compound & space group & system & theory & remark & result \\
\hline
HfMoN2 & P-3m1 & +2% biaxial strain in the (0001) plane & LDA & doubtful & strain-induced change in total energy 14.96 meV per atom \\
GeSi3C3Sn & P3m1 & at 6 GPa & GFN1-xTB (tight binding) & - & volume 14 Å3/atom \\
PbCaSn$_2$O$_6$ & I$\bar{4}$2m, #121 & - & r²SCAN & - & calculated density 7.387 g/cm3; ⟨d$_{NN}$⟩ 2.154 angstrom; a-axis lattice constant 5.631 angstrom; lattice parameter c 8.234 angstrom; ⟨d⟩ from the Sn site to its 6 NNs 2.057 angstrom \\
TiTe$_2$ & - & two-dimensional (2D) nanosheet, +3.6% biaxial strain in its plane & PBEsol & - & mean density of states in a window of roughly ±0.2 eV centred on E$_F$ 0.421 states/eV per atom \\
GeSc$_2$S$_2$Te$_2$ & I$\bar{4}$m2, #119 & - & PBEsol & - & volume 24 Å3/atom \\
MgZnTe2 & R3m & -1.5% uniaxial strain along [11-20] & PBEsol & - & lattice parameter c 21.91 angstrom; calculated density 4.707 g/cm3; ⟨d$_{NN}$⟩ 2.665 angstrom; d$_{min}$(Zn–first shell) 2.630 angstrom; longest Zn bond length in the first coordination shell 2.675 angstrom; mean transverse normal strain 0.455 % \\
Nb$_2$Cr$_2$CN & P4mm, #99 & +3% uniaxial strain along [100], other dimensions held & PBEsol & - & mean density of states in a window of roughly ±0.2 eV centred on E$_F$ 0.463 states/eV per atom; strain-induced change in total energy 15.67 meV per atom; σ (uniaxial, tension positive) 14.59 GPa \\
HfSSe & P3m1 & +1% biaxial strain in the (0001) plane & r²SCAN & - & calculated band-gap energy 1.0 eV \\
Hf$_3$VN$_4$ & Pm$\bar{3}$m, #221 & - & PBEsol & doubtful; without LO-TO splitting & ω$_{max}$(Γ) 566 1/cm \\
Ge$_3$Si & P$\bar{4}$m2, #115 & - & HSE06 & - & calculated band-gap energy 0.9 eV \\
CsRb2Co2F9 & P63/mmc & - & PBE+U & - & magnetization M 0.6 μ_B/atom \\
YScGaN$_3$ & Imm2, #44 & - & MACE-MPA-0+D3(BJ) (machine-learned potential) & - & volume 12 Å3/atom \\